First-principles data

Task: estimate the PBEsol result for CrWS6 (P4/mmm) (remark: doubtful: the run may have ended in a false, metastable or unconverged electronic or spin state).
Answer: E_form 0.10 eV per atom

Task: estimate the RPBE result for Fe2Ni (Fm-3m).
Answer: E_form 0.47 eV per atom

Task: estimate the MACE-MPA-0 (machine-learned potential) result for GaIn2Sb3 (Cm).
Answer: E_form -0.13 eV per atom

Task: estimate the PBE+D3(BJ) result for In3GaS4 (P3m1).
Answer: E_form -0.60 eV per atom